compound & case & method & remark & result \\
\hline
uncovered Co(0001) surface & reaction OMe* + H* → MeOH (ligand's removal by adsorbed hydrogen; following MeOH → OMe* + H*), 0.84 nm² slab cell & r²SCAN+rVV10 & - & Bader atomic charge Q(O) of the reacting atom in the transition-state structure -1.14 e; Bader atomic charge Q(H) of the reacting atom in the transition-state structure 0.22 e \\
hydroxylated α-Al$_2$O$_3$(0001), with 15.3 bridging OH per nm² & reaction O-H* + P(NMe2)3 → O-P(NMe2)2* + HNMe2 (first ligand exchange), periodic cell with a 1.37 nm² cross section & r²SCAN+rVV10 & charges from the smooth valence density & effective Bader charge at the TS geometry of the O atom taking part in the reaction -1.50 e; effective Bader charge at the TS geometry of the H atom taking part in the reaction 0.52 e; effective Bader charge at the TS geometry of the P atom taking part in the reaction 1.86 e; effective Bader charge at the TS geometry of the N atom taking part in the reaction -1.17 e \\
α-cristobalite SiO$_2$(101) with 4.9 F atoms per nm² & etch step (*O)2SiF2 + Cl(g) → (*O)SiClF2 + *O• (Cl• breaking the Si-O back bond, from the Si side; once the site has reacted with 1 HF), lateral cell area of 1.63 nm² & r²SCAN+rVV10 & - & q$_{TS}$(O) of the reacting atom (Bader) -1.08 e; q$_{TS}$(Si) of the reacting atom (Bader) 3.33 e; q$_{TS}$(Cl) of the reacting atom (Bader) -0.70 e \\
GaAs(110) with OH on every surface Ga and H on every surface As, one per atom & reaction O-H* + ZnEt2 → O-ZnEt* + C2H6 (first ligand exchange), 1.35 nm² slab cell & r²SCAN+rVV10 & - & Bader atomic charge Q(O) of the reacting atom in the transition-state structure -1.25 e; Bader atomic charge Q(H) of the reacting atom in the transition-state structure 0.44 e; Bader atomic charge Q(Zn) of the reacting atom in the transition-state structure 1.04 e; Bader atomic charge Q(C) of the reacting atom in the transition-state structure -0.36 e \\
anatase-phase TiO$_2$(101) after fluorination, with 5.2 nm⁻² terminal F and 5.2 nm⁻² bridging F & etch step *TiF2 + HF(g) → *TiF2-F + H (on 1 O) (HF splitting its H-F bond), periodic slab with a lateral area of 1.16 nm² & r²SCAN+rVV10 & charges from the smooth valence density & atoms-in-molecules charge on the reacting oxygen atom in the transition structure -1.23 e; atoms-in-molecules charge on the reacting titanium atom in the transition structure 2.40 e; atoms-in-molecules charge on the reacting fluorine atom in the transition structure -0.70 e; atoms-in-molecules charge on the reacting hydrogen atom in the transition structure 0.69 e \\